First-principles data

Calculations on the reaction O-H* + Ru(EtCp)2 → O-Ru(EtCp)* + EtCpH (Ru(EtCp)2 = bis(ethylcyclopentadienyl)ruthenium) at a full inhibitor layer of (dimethylamino)trimethylsilane (bound by SiMe3(NMe2) + H* → SiC3H9* + C2H7N; 3.1 per nm²), less one molecule per cell, on hydroxylated monoclinic HfO2(-111), with 2.3 terminal OH and 2.3 bridging OH per nm² (1.31 nm² cell) with optB88-vdW//r2SCAN+rVV10 (remark: not checked against measurements; the reference layer relaxed to a lower form) yield a transition-state energy (relative to the separated reactants) of 1.32 eV, an activation barrier (from the adsorbed state) of 2.15 eV, a shift of the transition-state energy by the inhibitor (inhibited less uninhibited surface, each at its best site) of 0.58 eV, a reaction energy (from the separated reactants to the adsorbed products) of 1.34 eV and a reaction energy (from the separated reactants to the separated products) of 1.85 eV.
With optB88-vdW//r2SCAN+rVV10, we obtain for the reaction [C2H3O2]* + CoCp(CO)2 → [C2H3O2]Co(C5H5)(CO)* + CO (CoCp(CO)2 = dicarbonyl(cyclopentadienyl)cobalt) at a full inhibitor layer of acetic acid (bound by AcOH + OH* → C2H3O2* + H2O; 3.4 per nm²) on a-SiO2 (4.1 OH/nm²) (1.45 nm² periodic slab model) (remark: not checked against measurements; an unconfirmed saddle; one patch of a glass that a learned potential made; the slab has a lower form) a transition-state energy (relative to the separated reactants) of 1.09 eV and an activation barrier (from the adsorbed state) of 1.91 eV.